Computed values

(101)-oriented Rb$_{2}$PoCl$_{6}$ surface [#87], slab thickness = 17.9 Å by BEEF-vdW → ionization energy 7.06 eV
InGeTe$_{3}$ [#162], 2D sheet, 1L by DFT (LDA) → ionization energy 5.47 eV
(110)-oriented SrAuAs surface [#109], slab thickness = 7.7 Å by DFT (PBEsol) → ionization energy 3.85 eV
(100)-oriented β-NaFeO2-type MgSnN$_{2}$ surface, slab thickness = 11.8 Å by MS1 → ionization energy 4.75 eV